DFT results

adsorbate-free Ru(0001), surface Ru atom (bonded to H and 9 Ru, and to C of the adsorbate; level with the adsorbate-free surface's top heavy atom) beside intact adsorbed butanal, θ = 0.99 nm⁻² / r2SCAN on r2SCAN+rVV10 geometries / Bader atomic charge q(Ru) in the electronic ground state 0.03 e / QTAIM charge of Ru in the presence of the core hole, including the hole's charge -0.25 e
clean RuAl(110), surface Ru atom (bonded to H, 6 Al and 4 Ru, and to C of the adsorbate; level with the adsorbate-free surface's top heavy atom) beside reacted HfCp(NMe2)3 (split into C11H22HfN3 (on Al and Ru) and H (on Ru)), θ = 1.00 nm⁻² / r2SCAN on r2SCAN+rVV10 geometries (remark: other products may be lower) / Bader atomic charge q(Ru) in the electronic ground state -1.57 e / QTAIM charge of Ru in the presence of the core hole, including the hole's charge -1.44 e